underdense amorphous InGaZnO₄ of density 4.75 g/cm³, In atom (bonded to 5 O at 2.09 to 2.19 Å), quenched sample no. 4, free of defects
functional: DFT (r2SCAN)
remark: such values missed their lab check, which had only other elements; a learned potential made the glass; the sign means little, as η is near 1
quadrupole coupling C_Q of ¹¹⁵In: 228 MHz
field-gradient asymmetry η: 0.94

gaseous RhOBr, name: bromooxorhodium
functional: ωB97M-V//ωB97X-D3(BJ)
remark: not checked against measurements; spin-contaminated
vertical ionization energy: 9.88 eV

normal Zn-O bond near the interface of a-SiO₂ on a-InGaZnO₄, 0.6 Å into the amorphous SiO2 from interface 1, total charge 0, reaction: Zn-O + H2 → Zn-H + H-O
functional: RPBE + transition-state theory with a kT/h prefactor
remark: one path at one site in one model; not checked against measurements
log10 of the zero-point-corrected forward rate per second (at 125 °C): -21.9
log10 of the zero-point-corrected forward rate per second (at 400 °C): -7.4

gas-phase dissociative electron attachment e⁻ + CoCp(CO)(N2) → CoCp(N2)⁻ + CO
functional: B2GP-PLYP-D3(BJ)//ωB97X-D3(BJ)
remark: not checked against measurements; the double hybrid and the other functionals disagree; a ground state's spin is unsure
thermochemical threshold energy at 0 K: 1.92 eV

SiO₂ (amorphous, surface OH: 4.1 nm⁻²), band of the antisymmetric C-H stretch of CH3 bonded to Si (4 modes per cell) at the reacting site after the step O-H* + SiMe3(NMe2) → O-SiMe2(NMe2)* + CH4, slab model with a cell area of 1.5 nm²
functional: r²SCAN+rVV10
remark: not checked against measurements; one small patch, and a learned potential made the glass; noisy force constants; the product may have lower forms
infrared intensity (per cell, field normal to the surface): 8.6 km/mol

GaN (space group P6₃mc), Ga monovacancy at a mixed-type threading dislocation (b = a + c), b = 1/3⟨11-23⟩, line direction [0001], slip plane (11̄00), lowest-energy core found, one defect every 10.4 Å along the line
functional: DFT (r2SCAN)
remark: a neighbour fills the vacancy at the core or in the bulk
distance of its best site from the core's centre (charge +1): 5.5 Å

amorphous Ta2O5 with 4.7 OH per nm², reaction C3H9Si* + H2O → C3H10OSi + H* at a full inhibitor layer of (dimethylamino)trimethylsilane (bound by SiMe3(NMe2) + H* → SiC3H9* + C2H7N; 3.9 per nm²), 1.27 nm² cell, gas at 10 Pa
functional: transition-state theory on rev-vdW-DF2//r²SCAN+rVV10
remark: r2SCAN+rVV10 missed its lab check on layers' densities and losses; a higher saddle may lie on the way; one patch of a glass that a learned potential made; the loss may only thin the layer; the slab has a lower form; with estimated vibrations
log10 of the net rate per site in s⁻¹, ignoring competing reactions (150 °C): -11.4
log10 of the net rate per site in s⁻¹, ignoring competing reactions (250 °C): -9.0
log10 of the net rate per site in s⁻¹, ignoring competing reactions (350 °C): -7.3
log10 of the net rate per site in s⁻¹, ignoring competing reactions (450 °C): -6.1

Ir on free-standing pristine 1L 1H-WSe₂ under +4% biaxial strain (tensile)
functional: r²SCAN+rVV10
remark: not checked against measurements
barrier to pass through the sheet from its deepest site: 1.90 eV

bond-breaking step that turns adsorbed Al(CH₃)₃F into adsorbed Al(CH₃)₃ plus fluorine adatom on Al/Rh-terminated RhAl(110)
functional: r²SCAN+rVV10//rev-vdW-DF2
remark: the same calculation in rev-vdW-DF2 missed its lab check; only an estimate, as no saddle converged; the top lies below the separated reactants or products
activation barrier from the adsorbed reactant: -0.05 eV

metal-ferroelectric-metal stack of (001)-oriented Pca2_1 Hf₀.₅Zr₀.₅O₂ and Si-terminated WSi₂(001) at zero bias, 8 cation planes thick, ordered alloy, tetragonal WSi2 strained to fit the film, abrupt single-domain model, polarization counted from cubic fluorite, polarized from bottom to top, with one O moved from the film's outermost layer into the electrode at the top interface, one per 53 Å², neutral cell
functional: RPBE on r²SCAN+rVV10 geometries
remark: not checked against measurements; an unfinished lab check has two electrodes in the wrong order
energy to move that O into the electrode: 4.33 eV

amorphous Si₃N₄ with surface densities of 4.3 NH₂ and 4.3 NH per nm², reaction N-H* + AlMe2(OiPr) → N-AlMe(OiPr)* + CH4 (AlMe2(OiPr) = isopropoxodimethylaluminium), 1.16 nm² periodic slab model
functional: r²SCAN+rVV10
remark: one patch of a glass that a learned potential made; the slab has a lower form
H-C distance at the transition state (a bond that the reaction forms): 1.40 Å
Al-N distance at the transition state (a bond that the reaction forms): 1.84 Å
N-H distance at the transition state (a bond that the reaction breaks): 1.34 Å
Al-C distance at the transition state (a bond that the reaction breaks): 2.18 Å
lower bound on the transition state's imaginary frequency: 1136 cm-1

bond-breaking step that turns adsorbed Ti(NH₂)Cl₃ into adsorbed Ti(NH₂)Cl₂ plus chlorine adatom on N/Ti-terminated TiN(100)
functional: harmonic transition-state theory on optB88-vdW//rev-vdW-DF2
remark: the same calculation in rev-vdW-DF2 missed its lab check on barriers
log10 of the forward rate constant in s⁻¹ (200 °C): 1.2
log10 of the forward rate constant in s⁻¹ (300 °C): 3.4
log10 of the forward rate constant in s⁻¹ (400 °C): 4.8
log10 of the backward rate constant in s⁻¹ (300 °C, per site at unit coverages): 10.9

CsCl-type RuAl Σ3 (112)[11̄0] symmetric tilt boundary with Ta replacing Ru, 4.59 solutes per nm² of boundary
functional: PBEsol + Landauer transport
remark: the same calculation in r2SCAN missed its lab check on pure metals' clean boundaries; the solute changed the boundary's structure; may not be converged
specific resistance added to the clean boundary's: 1.09 fΩ m²
specific resistance: 1.71 fΩ m²
mean electron reflection probability: 70.1 %
Landauer conductance per area: 0.4092 ×10¹⁵ S/m²

Hf₀.₅Zr₀.₅O₂:Ce (Pca2₁, Ce on 6.25% of cation sites), (001) film with εxx = εyy = 0% in the film plane, one quasirandom Hf₁₅Zr₁₅Ce₂O₆₄ supercell, monodomain, index 1 for the long axis, index 3 for the polarization direction relative to fluorite
functional: DFT-PBEsol
remark: not checked against measurements
piezoelectric constant d33,f of a clamped film (along its normal): -4.13 pm/V

gas-phase dissociation Rh(acac)(cod)⁻ → Rh(cod)⁻ + acac, acac: acetylacetonato, cod: 1,5-cyclooctadiene
functional: ωB97M-V//ωB97X-D3(BJ)
remark: not checked against measurements; a ground state's spin is unsure; the ion is at best metastable
dissociation energy at 0 K: 4.19 eV

the reaction Mo(PhEt)2* + O* → Mo(PhEt)* + cyclo[C(CH2CH3)(O)CHCHCHCHCH]* on Mo(110) precovered with 4.6 O per nm², 1.75 nm² cell, PhEt: ethylbenzene
functional: optB88-vdW//rev-vdW-DF2
remark: the same calculation in rev-vdW-DF2 missed its lab check on clean surfaces' barriers; only an estimate, as no saddle converged
activation barrier from the separately adsorbed reactants: 1.29 eV